{"formula": "ferroelectric orthorhombic HfO2", "case": "titanium–fluorine defect pair (TiHf–FO), charge +2, spin 1/2, on the O site with 3 Hf at a mean 2.10 Å, about C1 symmetry, nucleus: O with 1 Ti at 2.10 Å, 2 Hf at 2.16 to 2.33 Å and 1 O at 2.23 Å, with the most spin", "xc": "PBEsol on HSE06 geometries", "remark": "the electron may be partly the host's own", "¹⁷O isotropic hyperfine coupling constant [MHz]": -38.0, "anisotropic ¹⁷O hyperfine coupling constant b (A∥ = a + 2b) [MHz]": -74.8, "CQ(¹⁷O) [MHz]": -6.28, "spin density integrated over the atom's Voronoi cell [electrons]": 0.490}
{"formula": "hexagonal GeO2", "case": "vacancy–fluorine defect pair (VGe–FO), charge 0, spin 1/2, about C1 symmetry, nucleus: O with 1 Ge at 1.77 Å, with the most spin", "xc": "r²SCAN on HSE06 geometries", "remark": "in a test radical the isotropic part was over 25% off the all-electron value", "¹⁷O isotropic hyperfine coupling constant [MHz]": -92.3, "anisotropic ¹⁷O hyperfine coupling constant b (A∥ = a + 2b) [MHz]": -136}
{"formula": "monoclinic ZrO2", "case": "niobium–fluorine defect pair (NbZr–FO), charge +1, spin 1/2, on the O site with 3 Zr at a mean 2.09 Å, about C1 symmetry, nucleus: O with 1 Nb at 2.08 Å and 3 Zr at 2.19 to 2.29 Å, 2.08 Å from the atom with the most spin", "xc": "DD-PBE0 on HSE06 geometries", "¹⁷O isotropic hyperfine coupling constant [MHz]": 2.14, "anisotropic ¹⁷O hyperfine coupling constant b (A∥ = a + 2b) [MHz]": -4.08, "CQ(¹⁷O) [MHz]": -1.67, "spin density integrated over the atom's Voronoi cell [electrons]": 0.031}
{"formula": "ZrHfO4", "sg": "Pc, monoclinic", "case": "hydrogen–yttrium defect pair (H(i)–Y(Zr)), polar orthorhombic phase, Hf and Zr in alternate (001) planes, charge +1, spin 1/2, about C1 symmetry, nucleus: O with 2 Hf at 2.10 to 2.15 Å, 1 O at 2.34 Å and 1 Y at 2.40 Å, with the most spin", "xc": "PBEsol on HSE06 geometries", "remark": "a lower, rearranged state exists", "¹⁷O isotropic hyperfine coupling constant [MHz]": -27.5, "anisotropic ¹⁷O hyperfine coupling constant b (A∥ = a + 2b) [MHz]": -69.0, "CQ(¹⁷O) [MHz]": -6.90, "spin density integrated over the atom's Voronoi cell [electrons]": 0.454}
{"formula": "alpha-Al2O3", "sg": "R-3c, rhombohedral", "case": "yttrium–carbon defect pair (YAl–CO), charge -1, spin 1/2, about C1 symmetry, nucleus: O with 3 Al at 1.81 to 1.95 Å and 1 Y at 2.12 Å, 4.2 Å from the atom with the most spin", "xc": "PBEsol on HSE06 geometries", "¹⁷O isotropic hyperfine coupling constant [MHz]": -9.89, "anisotropic ¹⁷O hyperfine coupling constant b (A∥ = a + 2b) [MHz]": -3.56, "CQ(¹⁷O) [MHz]": 2.93, "spin density integrated over the atom's Voronoi cell [electrons]": 0.021}
{"formula": "beta-Ga2O3", "sg": "C2/m", "case": "Ca on Ga's site next to Fe on Ga's site, charge -1, spin 5/2, on the Ga site with 6 O at a mean 2.00 Å and the Ga site with 6 O at a mean 2.00 Å, about C1 symmetry, nucleus: O with 2 Ga at 1.83 to 1.97 Å, 1 Fe at 2.07 Å and 1 Ca at 2.31 Å, 2.07 Å from the atom with the most spin", "xc": "PBEsol on HSE06 geometries", "¹⁷O isotropic hyperfine coupling constant [MHz]": -12.0, "anisotropic ¹⁷O hyperfine coupling constant b (A∥ = a + 2b) [MHz]": -2.31, "CQ(¹⁷O) [MHz]": 3.99, "spin density integrated over the atom's Voronoi cell [electrons]": 0.111}